Computed values

Compound	Space group	Case	Functional	Remark	Result
wurtzite aluminium nitride	-	platinum-for-aluminum substitution (Pt$_\text{Al}$), 1 × 10^20 defects per cm^3, each with charge +1 and 2 unpaired electrons, no phonon scattering by free carriers	HSE06 (partly with r2SCAN force constants) + T-matrix and Boltzmann transport	the same calculation in r2SCAN missed its lab check on dopants that give free carriers; leaves out scattering by the defect's spin or reorientation	⟨τ$_{ph}$-def⁻¹⟩ at 2 THz (mass difference only) 9.0 ns⁻¹; ⟨τ$_{ph}$-def⁻¹⟩ at 3 THz (mass difference only) 190 ns⁻¹; ⟨τ$_{ph}$-def⁻¹⟩ at 4 THz (mass difference only) 500 ns⁻¹; ⟨τ$_{ph}$-def⁻¹⟩ at 6 THz (mass difference only) 83 ns⁻¹; ⟨τ$_{ph}$-def⁻¹⟩ at 8 THz (mass difference only) 57 ns⁻¹; ⟨τ$_{ph}$-def⁻¹⟩ at 12 THz (mass difference only) 76 ns⁻¹
m-hafnium dioxide	-	arsenic-for-hafnium substitution (As$_\text{Hf}$), defect charge +1, concentration 1e20 cm⁻³, carrier-phonon scattering not included	HSE06 (partly with r2SCAN force constants) + T-matrix and Boltzmann transport	the same calculation in r2SCAN missed its lab check on dopants that give free carriers; the host's anharmonic force constants fit less well than usual	⟨τ$_{ph}$-def⁻¹⟩ at 1.5 THz (mass difference only) 0.36 ns⁻¹; ⟨τ$_{ph}$-def⁻¹⟩ at 2 THz (mass difference only) 1.2 ns⁻¹; ⟨τ$_{ph}$-def⁻¹⟩ at 3 THz (mass difference only) 7.9 ns⁻¹; ⟨τ$_{ph}$-def⁻¹⟩ at 4 THz (mass difference only) 29 ns⁻¹; ⟨τ$_{ph}$-def⁻¹⟩ at 6 THz (mass difference only) 43 ns⁻¹; ⟨τ$_{ph}$-def⁻¹⟩ at 8 THz (mass difference only) 43 ns⁻¹
zinc-blende ZnTe	-	carbon-for-tellurium substitution (C$_\text{Te}$), defect charge -2, concentration 1e20 cm⁻³, carrier-phonon scattering not included	r2SCAN + T-matrix and Boltzmann transport	this method missed its lab check on dopants that give free carriers	⟨τ$_{ph}$-def⁻¹⟩ at 0.5 THz (mass difference only) 0.067 ns⁻¹; ⟨τ$_{ph}$-def⁻¹⟩ at 1 THz (mass difference only) 1.2 ns⁻¹; ⟨τ$_{ph}$-def⁻¹⟩ at 1.5 THz (mass difference only) 8.4 ns⁻¹; ⟨τ$_{ph}$-def⁻¹⟩ at 2 THz (mass difference only) 32 ns⁻¹
zinc-blende indium(III) phosphide	F$\bar{4}$3m, cubic	boron-for-phosphorus substitution (B$_\text{P}$), neutral defect with 2 unpaired electrons, concentration 1 × 10²⁰ cm⁻³	r2SCAN + T-matrix and Boltzmann transport	this method missed its lab check; leaves out scattering by the defect's spin or reorientation; rough, as its electronic state depends on the k-points; sensitive to a small gap between the defect's levels	⟨τ$_{ph}$-def⁻¹⟩ at 0.5 THz (mass difference only) 0.0015 ns⁻¹; ⟨τ$_{ph}$-def⁻¹⟩ at 1 THz (mass difference only) 0.030 ns⁻¹; ⟨τ$_{ph}$-def⁻¹⟩ at 1.5 THz (mass difference only) 0.24 ns⁻¹; ⟨τ$_{ph}$-def⁻¹⟩ at 2 THz (mass difference only) 1.3 ns⁻¹; ⟨τ$_{ph}$-def⁻¹⟩ at 3 THz (mass difference only) 1.1 ns⁻¹
wurtzite ZnO	P63mc	Pd on Zn's site, charge +1, 3 unpaired electrons, no free-carrier scattering, 1e20 defects/cm³	PBEsol (partly with r2SCAN force constants) + T-matrix and Boltzmann transport	the same calculation in r2SCAN missed its lab check on dopants that give free carriers; leaves out scattering by the defect's spin or reorientation	⟨τ$_{ph}$-def⁻¹⟩ at 1.5 THz (mass difference only) 0.56 ns⁻¹; ⟨τ$_{ph}$-def⁻¹⟩ at 2 THz (mass difference only) 2.9 ns⁻¹; ⟨τ$_{ph}$-def⁻¹⟩ at 3 THz (mass difference only) 16 ns⁻¹; ⟨τ$_{ph}$-def⁻¹⟩ at 4 THz (mass difference only) 11 ns⁻¹
alpha-gallium(III) nitride	-	manganese-for-gallium substitution (Mn$_\text{Ga}$), 1 × 10^20 defects per cm^3, each with charge +2 and 2 unpaired electrons, no phonon scattering by free carriers	r2SCAN + T-matrix and Boltzmann transport	this method missed its lab check on dopants that give free carriers; leaves out scattering by the defect's spin or reorientation; the change in the bonds probably reaches beyond the atoms calculated	⟨τ$_{ph}$-def⁻¹⟩ at 1 THz (mass difference only) 0.0020 ns⁻¹; ⟨τ$_{ph}$-def⁻¹⟩ at 1.5 THz (mass difference only) 0.010 ns⁻¹; ⟨τ$_{ph}$-def⁻¹⟩ at 2 THz (mass difference only) 0.034 ns⁻¹; ⟨τ$_{ph}$-def⁻¹⟩ at 3 THz (mass difference only) 0.20 ns⁻¹; ⟨τ$_{ph}$-def⁻¹⟩ at 4 THz (mass difference only) 0.96 ns⁻¹; ⟨τ$_{ph}$-def⁻¹⟩ at 6 THz (mass difference only) 7.0 ns⁻¹
IGZO (ZnInGaO$_{4}$)	R3m, rhombohedral	selenium-for-oxygen substitution (Se$_\text{O}$), 1×10^20 uncharged defects per cm³ at oxygen positions with 1 Ga and 3 Zn in the first shell, ordered lattice	PBEsol (partly with r2SCAN force constants) + T-matrix and Boltzmann transport	the same calculation in r2SCAN missed its lab check; the real, disordered material conducts heat much less well	⟨τ$_{ph}$-def⁻¹⟩ at 1.5 THz (mass difference only) 0.59 ns⁻¹
zinc-blende aluminium phosphide	F$\bar{4}$3m, cubic	boron-for-phosphorus substitution (B$_\text{P}$), neutral defect with 2 unpaired electrons, concentration 1 × 10²⁰ cm⁻³	PBEsol (partly with r2SCAN force constants) + T-matrix and Boltzmann transport	the same calculation in r2SCAN missed its lab check; leaves out scattering by the defect's spin or reorientation; rough, as its electronic state depends on the k-points	⟨τ$_{ph}$-def⁻¹⟩ at 1 THz (mass difference only) 0.022 ns⁻¹; ⟨τ$_{ph}$-def⁻¹⟩ at 1.5 THz (mass difference only) 0.12 ns⁻¹; ⟨τ$_{ph}$-def⁻¹⟩ at 2 THz (mass difference only) 0.41 ns⁻¹; ⟨τ$_{ph}$-def⁻¹⟩ at 3 THz (mass difference only) 3.3 ns⁻¹; ⟨τ$_{ph}$-def⁻¹⟩ at 4 THz (mass difference only) 14 ns⁻¹; ⟨τ$_{ph}$-def⁻¹⟩ at 6 THz (mass difference only) 39 ns⁻¹
beta-Ga2O3	C2/m	Cd on Ga's site, octahedral Ga site, charge -1, no free-carrier scattering, 1e20 defects/cm³	PBEsol (partly with r2SCAN force constants) + T-matrix and Boltzmann transport	the same calculation in r2SCAN missed its lab check on dopants that give free carriers	⟨τ$_{ph}$-def⁻¹⟩ at 1.5 THz (mass difference only) 0.22 ns⁻¹; ⟨τ$_{ph}$-def⁻¹⟩ at 2 THz (mass difference only) 1.0 ns⁻¹; ⟨τ$_{ph}$-def⁻¹⟩ at 3 THz (mass difference only) 10 ns⁻¹; ⟨τ$_{ph}$-def⁻¹⟩ at 4 THz (mass difference only) 21 ns⁻¹; ⟨τ$_{ph}$-def⁻¹⟩ at 6 THz (mass difference only) 9.5 ns⁻¹
α-aluminium oxide	R$\bar{3}$c, rhombohedral	selenium-for-oxygen substitution (Se$_\text{O}$), q = +4, Se relaxed into a vacancy–Se_i-like complex, phonon–electron scattering omitted, n$_{def}$ = 1 × 10^20 cm^-3	r2SCAN + T-matrix and Boltzmann transport	this method missed its lab check on dopants that give free carriers	⟨τ$_{ph}$-def⁻¹⟩ at 2 THz (mass difference only) 0.45 ns⁻¹; ⟨τ$_{ph}$-def⁻¹⟩ at 3 THz (mass difference only) 3.2 ns⁻¹; ⟨τ$_{ph}$-def⁻¹⟩ at 4 THz (mass difference only) 18 ns⁻¹; ⟨τ$_{ph}$-def⁻¹⟩ at 6 THz (mass difference only) 140 ns⁻¹; ⟨τ$_{ph}$-def⁻¹⟩ at 8 THz (mass difference only) 71 ns⁻¹; ⟨τ$_{ph}$-def⁻¹⟩ at 12 THz (mass difference only) 30 ns⁻¹
rutile stannic oxide	-	lanthanum-for-tin substitution (La$_\text{Sn}$), defect charge -1, concentration 1e20 cm⁻³, carrier-phonon scattering not included	PBEsol (partly with r2SCAN force constants) + T-matrix and Boltzmann transport	the same calculation in r2SCAN missed its lab check on dopants that give free carriers	⟨τ$_{ph}$-def⁻¹⟩ at 1.5 THz (mass difference only) 0.032 ns⁻¹; ⟨τ$_{ph}$-def⁻¹⟩ at 2 THz (mass difference only) 0.14 ns⁻¹; ⟨τ$_{ph}$-def⁻¹⟩ at 3 THz (mass difference only) 2.2 ns⁻¹; ⟨τ$_{ph}$-def⁻¹⟩ at 4 THz (mass difference only) 2.2 ns⁻¹; ⟨τ$_{ph}$-def⁻¹⟩ at 6 THz (mass difference only) 1.6 ns⁻¹; ⟨τ$_{ph}$-def⁻¹⟩ at 8 THz (mass difference only) 3.0 ns⁻¹
zinc-blende gallium(III) antimonide	-	nitrogen-for-antimony substitution (N$_\text{Sb}$), charge state 0, 1×10²⁰ defects per cm³	PBEsol (partly with r2SCAN force constants) + T-matrix and Boltzmann transport	the same calculation in r2SCAN missed its lab check; the host's gap nearly or wholly closes in this functional; sensitive to a small gap between the defect's levels	⟨τ$_{ph}$-def⁻¹⟩ at 0.5 THz (mass difference only) 0.050 ns⁻¹; ⟨τ$_{ph}$-def⁻¹⟩ at 1 THz (mass difference only) 0.91 ns⁻¹; ⟨τ$_{ph}$-def⁻¹⟩ at 1.5 THz (mass difference only) 8.6 ns⁻¹; ⟨τ$_{ph}$-def⁻¹⟩ at 2 THz (mass difference only) 32 ns⁻¹; ⟨τ$_{ph}$-def⁻¹⟩ at 3 THz (mass difference only) 16 ns⁻¹
wurtzite BeO	P63mc	P on Be's site, charge +1, no free-carrier scattering, 1e20 defects/cm³	PBEsol (partly with r2SCAN force constants) + T-matrix and Boltzmann transport	the same calculation in r2SCAN missed its lab check on dopants that give free carriers; from a small supercell, whose images affect the defect strongly; rough, as an atom is too loosely held to be harmonic	⟨τ$_{ph}$-def⁻¹⟩ at 3 THz (mass difference only) 0.38 ns⁻¹; ⟨τ$_{ph}$-def⁻¹⟩ at 4 THz (mass difference only) 1.4 ns⁻¹; ⟨τ$_{ph}$-def⁻¹⟩ at 6 THz (mass difference only) 14 ns⁻¹; ⟨τ$_{ph}$-def⁻¹⟩ at 8 THz (mass difference only) 94 ns⁻¹; ⟨τ$_{ph}$-def⁻¹⟩ at 12 THz (mass difference only) 52 ns⁻¹; ⟨τ$_{ph}$-def⁻¹⟩ at 16 THz (mass difference only) 79 ns⁻¹